{"formula": "NbSiCSn", "sg": "Pmm2", "xc": "PBEsol", "formation energy per atom [eV per atom]": 0.5}
{"formula": "V2S2SeTe", "sg": "P3m1", "xc": "PET-OMat-S (machine-learned potential)", "remark": "doubtful: it includes the strain energy of another functional's geometry", "formation energy per atom [eV per atom]": -0.7}
{"formula": "In2AlN3", "sg": "C2/m", "xc": "r²SCAN", "formation energy per atom [eV per atom]": -0.2}
{"formula": "MgZrO3", "sg": "R3c", "xc": "SevenNet-0+D3(BJ) (machine-learned potential)", "formation energy per atom [eV per atom]": -3.2}
{"formula": "Hg2Cd2S3Te", "sg": "P3m1", "xc": "PBE", "remark": "doubtful", "formation energy per atom [eV per atom]": -0.3}
{"formula": "AlGa6P3As4", "sg": "R3m", "xc": "PBEsol", "formation energy per atom [eV per atom]": -0.4}
{"formula": "Sn2AuAg5", "sg": "Pmm2", "xc": "PBE", "formation energy per atom [eV per atom]": 0.0}
{"formula": "Janus SnSSe", "sg": "P3m1", "xc": "TPSS", "remark": "doubtful: it includes the strain energy of another functional's geometry", "formation energy per atom [eV per atom]": -0.4}